{"formula": "As vacancy with added H near the interface of Al₂O₃ on cation-terminated In₀.₅Ga₀.₅As(001)", "case": "4.9 Å into the In0.5Ga0.5As from interface 1, the upper cation-terminated (001) face of In0.5Ga0.5As against Al2O3", "xc": "HSE06", "remark": "one site in one model", "total spin magnetisation in charge state 0 [Bohr magnetons]": 0.00, "shortest bond length of the H atom, to Ga, charge state 0 [Å]": 1.573, "partial charge of the hydrogen atom from intrinsic atomic orbitals, charge state 0 [e]": -0.13}
{"formula": "bare monoclinic HfO2(001)", "case": "Mo atom (in F4Mo; bonded to 4 F, and to 2 O of the surface) of reacted MoF6 (split into F4Mo (on Hf and O) and 2 × F (on Hf)), coverage 0.95 per nm²", "xc": "r2SCAN+rVV10", "remark": "the surface is metastable, as it has a lower form; other products may be lower", "d_min(Mo–F) [Å]": 1.80, "largest bond length d(Mo–F) [Å]": 2.17, "Mo–O bond length to the surface [Å]": 1.77, "vertical position with respect to the top non-H surface atom prior to adsorption [Å]": 1.2}
{"formula": "4H-silicon carbide", "case": "Si-site Be adjacent to F in an interstitial position, 4H polytype, charge 0, spin 1/2, on the hexagonal site of Si, about Cs symmetry, nucleus: C with 4 Si at 1.88 to 1.89 Å, 2.87 Å from the atom with the most spin, mean of 2 alike", "xc": "r2SCAN on HSE06 geometries", "spin density integrated over the atom's Voronoi cell [electrons]": 0.037}
{"formula": "GaP (gallium phosphide)", "sg": "F4̄3m", "case": "in shear on (111) along [-1-12], other stresses relaxed", "xc": "r²SCAN", "change in volume when sheared to 35% strain [%]": 0.4}
{"formula": "the reaction COOH* → CO2* + H* on Al/Cu-terminated θ-CuAl2(101)", "xc": "r2SCAN+rVV10//rev-vdW-DF2", "remark": "not checked against measurements", "reaction energy E_rxn, non-interacting separate adsorbates [eV]": -0.29}
{"formula": "Nb_6/hydroxylated α-Al₂O₃(0001) with 15.3 μ-OH per nm²", "case": "unreacted with the surface", "xc": "PBEsol", "remark": "the same calculation in r2SCAN+rVV10 missed its lab check; may include a change of the surface itself; rests on an intact structure that is metastable against reacting with the surface; the flat form isn't level", "energy change on going from the flat-lying to the heaped or upright form [eV]": -2.29}
{"formula": "(2×1)-reconstructed Si(100) surface with each dimer atom capped by one F", "case": "C atom (in C8H24N4Ta; bonded to 3 H and N; one of 8 alike) of reacted Ta(NMe2)5 (split into C8H24FN4Ta (with F from the slab, with no bond to the surface) and C2H6N (on Si)), coverage 0.85 per nm²", "xc": "HSE06 ΔSCF on r2SCAN+rVV10 geometries", "remark": "its lab check passed, but had no case like this; other products may be lower", "C 1s core-level binding energy (CLBE, from the surface's pre-adsorption vacuum level, aligned to one measured peak) [eV]": 291.07}
{"formula": "decomposition of SiClOC(CH₃)(CHC(CH₃)(O))* into SiOC(CH₃)(CHC(CH₃)(O))* and Cl* on the Sc/Si termination of ScSi(010) (c < a < b axis convention)", "xc": "r2SCAN+rVV10//rev-vdW-DF2", "remark": "not checked against measurements", "reaction energy E_rxn, non-interacting separate adsorbates [eV]": -0.92}
{"formula": "uncovered (111) face of CoSi₂ with a terminal silicon–cobalt–silicon trilayer", "case": "Cl atom (bonded to Si of the surface) of reacted TaCl5 (split into Cl3Ta (on Co and Si), Cl (on Si) and Cl (on Co and Si)), coverage 0.91 per nm²", "xc": "PBEsol ΔSCF on r2SCAN+rVV10 geometries", "remark": "not checked against measurements; other products may be lower", "ΔEB(Cl 2p3/2) + Φ(adsorbate-free surface), relative to the average over 5 Cl bonded to Ta in gaseous TaCl₅ [eV]": -2.33}
{"formula": "2L GaTe with GaSe-type layers in antiparallel orientation and AbbA BaaB registry", "case": "sites lettered from the bottom, anions in capitals", "xc": "rev-vdW-DF2", "remark": "not checked against measurements", "valence band maximum with respect to the top-surface vacuum level [eV]": -5.118, "conduction band minimum relative to the top vacuum level [eV]": -4.310}
{"formula": "gaseous SiCpH2", "case": "name: (cyclopentadienyl)dihydridosilicon", "xc": "G0W0@ωB97X-D3(BJ)//ωB97X-D3(BJ)", "remark": "not checked against measurements", "ionization energy of occupied level 1, counted from the highest, degenerate levels grouped [eV]": 7.9, "ionization energy of occupied level 2, counted from the highest, degenerate levels grouped [eV]": 8.7, "ionization energy of occupied level 3, counted from the highest, degenerate levels grouped [eV]": 8.9, "ionization energy of occupied level 4, counted from the highest, degenerate levels grouped [eV]": 10.1, "ionization energy of occupied level 5, counted from the highest, degenerate levels grouped [eV]": 10.4, "ionization energy of occupied level 6, counted from the highest, degenerate levels grouped [eV]": 12.2}
{"formula": "amorphous-phase In₂O₃", "case": "O atom (bonded to 4 In; 3.65 Å from the defect) at interstitial H (charge -1; as H on metal; nearest metals In at 1.8 Å, In at 2.0 Å, In at 3.1 Å, In at 3.2 Å and In at 3.2 Å)", "xc": "LAK on r2SCAN geometries", "remark": "such values missed their lab check; a learned potential made the glass; usually not the lowest form at this charge", "¹⁷O quadrupole coupling constant (C_Q) [MHz]": 2.35}
{"formula": "vitreous Y₂O₃", "case": "reaction Y-O + H2 → Y-H + H-O of one molecule with one Y-O bond, at one 2.32 Å bond picked for a low transition state, with the attacked Y bonded to 6 O, and the leaving O to 3 Y at angles of 96° and 131° to the bond", "xc": "transition-state theory on r2SCAN+rVV10", "remark": "not checked against measurements; a learned potential made the glass; other bonds change too; may be several orders of magnitude too high; the search is unsure in glasses with a metal; includes the molecule's move from another atom, where it may react more easily; no tunnelling or back reaction", "log₁₀ of the elementary-step rate constant in s⁻¹ once the molecule has reached the bond, at 25 °C": 12.1}
{"formula": "pristine (110) surface of rutile GeO₂", "case": "ordered monolayer of the sulfonic acid C18H38O3S (R-SO3H → RSO3* + H*, R = octadecyl, H* on a surface anion)", "xc": "optB88-vdW on rev-vdW-DF2 geometries", "remark": "not checked against measurements; sensitive to the slab's thickness; a small difference, which magnifies errors; at one density or more, not every molecule is bonded to the surface; at one density or more, protons moved, so the layer isn't quite the equation's product", "reaction energy ΔEr per molecule inserted into the monolayer (from 3.74 to 4.20 molecules/nm², negative if downhill) [eV]": -3.1}
{"formula": "gas-phase reaction Ta(OH)₂Cl₃ + H₂O → Ta(OH)₃Cl₂ + HCl", "xc": "PBE0-D3(BJ)//ωB97X-D3(BJ)", "remark": "the same calculation in ωB97M-V missed its lab check on activation energies; the saddle lies below the separated products", "enthalpy of activation at 298 K (singlet pathway, from separated reactants) [kJ/mol]": -2.0}
{"formula": "amorphous InGaZnO4", "case": "In atom (neighbours O at 2.10, 2.13, 2.16, 2.17 and 2.47 Å; nearest metal Ga at 2.96 Å; 2.15 Å from the defect) with the most spin in its sphere at an O vacancy with one H 2.9 Å away (charge 0; as H on metal; the missing O was bonded to 3 In and 1 Ga; the metals nearest to the vacant site are In at 1.8 Å, In at 2.2 Å, Ga at 2.2 Å, In at 3.4 Å and In at 3.6 Å)", "xc": "LAK on r2SCAN geometries", "remark": "not checked against measurements; a learned potential made the glass; it may ionize in a larger cell; the isotropic part lacks core polarization; this form is never the stable one in HSE06", "¹¹⁵In isotropic hyperfine coupling constant [MHz]": 1823, "principal ¹¹⁵In hyperfine coupling constant of least magnitude [MHz]": 1764, "¹¹⁵In A-tensor principal value (middle by absolute value) [MHz]": 1770, "largest-magnitude eigenvalue of the In-115 hyperfine matrix [MHz]": 1934}